Task: estimate the PBE result for Hg<sub>5</sub>Se<sub>2</sub>Te<sub>3</sub> (space group R3m).
Answer: lattice parameter a 4.599 angstrom, unit-cell parameter c 56.22 angstrom, calculated density 7.467 g/cc, mean nearest-neighbor separation 2.776 angstrom and separation of the closest pair of atoms 2.701 angstrom

Q: What does PBE give for Te substituting for Sb in Ga3PAsSb (space group P3m1) (1 in 4)?
A: The lattice parameter a is 4.143 angstrom, the unit-cell parameter c is 10.15 angstrom, the ⟨d⟩ from the doped site to its 4 NNs is 2.731 angstrom and the lattice volume change on a per-atom basis is 1.358 %.

Task: estimate the PBEsol result for GaAlB<sub>3</sub>N<sub>5</sub> (space group R3m).
Answer: lattice parameter a 2.800 angstrom and unit-cell parameter c 34.57 angstrom

Task: estimate the PBEsol result for γ-TiAl (space group P4/mmm).
Answer: lattice parameter a 2.794 angstrom and unit-cell parameter c 4.041 angstrom
As measured, TiAl (tetragonal P4/mmm) has a = 2.831, c = 4.067 Å (phase in multiphase Ta-doped Ti-Al alloy, XRD Rietveld refinement).

Task: estimate the r2SCAN result for Ba_Cs in CsTaTe3 (space group P6_3/mmc) (1 of 6 replaced) (remark: doubtful: the cells may differ in a second way, such as a distortion that only some of them made, so their differences needn't come from the stated change).
Answer: lattice parameter a 8.109 angstrom, unit-cell parameter c 6.399 angstrom, ⟨d⟩ from the doped site to its 12 NNs 3.926 angstrom and lattice volume change on a per-atom basis -2.672 %

Task: estimate the PBEsol result for an O dopant on a C site (next to 2 Nb and 4 Ta) in TaNbCN (space group Pm) (12.5% O-doped).
Answer: lattice parameter a 5.137 angstrom, unit-cell edge length b 2.857 angstrom, unit-cell parameter c 5.942 angstrom, ⟨d⟩ from the doped site to its 6 NNs 2.257 angstrom and lattice volume change on a per-atom basis -0.330 %

Task: estimate the PBEsol result for the Zr-Ag compound Zr<sub>2</sub>Ag (space group I4/mmm).
Answer: lattice parameter a 3.215 angstrom, unit-cell parameter c 11.90 angstrom, calculated density 7.838 g/cc, mean nearest-neighbor separation 2.983 angstrom and separation of the closest pair of atoms 2.983 angstrom
In experiments on it, a = 3.246, c = 12.004 Å (MoSi2 type).

Task: estimate the r2SCAN result for Sn<sub>2</sub>GeSiO<sub>8</sub> (space group Pmmm).
Answer: lattice parameter a 3.001 angstrom, unit-cell edge length b 6.450 angstrom, unit-cell parameter c 6.475 angstrom, calculated density 6.177 g/cc, mean nearest-neighbor separation 1.912 angstrom and mean nearest-neighbour (NN) distance of silicon for a coordination number of 6 1.896 angstrom

Task: estimate the PBEsol result for Sc<sub>3</sub>C<sub>2</sub>F (space group P-3m1).
Answer: lattice parameter a 3.300 angstrom, unit-cell parameter c 8.168 angstrom, calculated density 3.835 g/cc, mean nearest-neighbor separation 2.261 angstrom and separation of the closest pair of atoms 2.172 angstrom

Task: estimate the r2SCAN result for MgPbSeTe (space group R3m).
Answer: lattice parameter a 4.243 angstrom and unit-cell parameter c 21.32 angstrom

Task: estimate the PBEsol result for a B dopant on a C site (site 2 of 3) in niobium titanium carbide NbTi<sub>3</sub>C<sub>4</sub> (space group Pmmm) (25% B-doped).
Answer: lattice parameter a 3.089 angstrom, unit-cell edge length b 4.374 angstrom, unit-cell parameter c 6.198 angstrom, ⟨d⟩ from the doped site to its 6 NNs 2.210 angstrom and lattice volume change on a per-atom basis 2.611 %

Q: What does PBE+D3(BJ) give for a Ta dopant on a W site in WMoSe<sub>3</sub>Te (space group P3m1) (site fraction 1/4)?
A: The lattice parameter a is 3.351 angstrom, the unit-cell parameter c is 12.87 angstrom, the ⟨d⟩ from the doped site to its 6 NNs is 2.572 angstrom and the lattice volume change on a per-atom basis is 0.451 %.